First-principles data

When the etch step (*O)2SiF2 + HCl(g) + H2O(g) → (*O)SiClF2 + *OH + H2O(g) (HCl breaking the Si-O back bond, with H2O as the proton's relay; once the site has reacted with 1 HF) on α-cristobalite SiO2(101) with a single-silanol density of 4.9 × 10^14 cm⁻² (1.63 nm^2 surface supercell) is calculated with r²SCAN+rVV10 (remark: the saddle covers only a later part of the step; the saddle covers only part of the step), the Bader charge of the reacting Si atom at the transition state is 3.32 e and the Bader charge of the reacting Cl atom at the transition state is -0.74 e. We ran r²SCAN+rVV10 on the reaction [C6H5O]* + MoO2Cl2 → Cl* + [C6H5O]MoO2Cl at a full inhibitor layer of phenol (bound by phenol → C6H5O* + H*; 1.7 per nm²), less one molecule per cell, on a-Si3N4 with an areal density of 4.3 per nm² for NH2 and 4.3 per nm² for NH (simulation cell cross-section 1.16 nm²) (remark: one patch of a glass that a learned potential made; the slab has a lower form) and found that its Bader charge of the reacting Si atom at the transition state is 3.10 e, its Bader charge of the reacting O atom at the transition state is -1.24 e, its Bader charge of the reacting Mo atom at the transition state is 2.57 e and its Bader charge of the reacting Cl atom at the transition state is -0.75 e.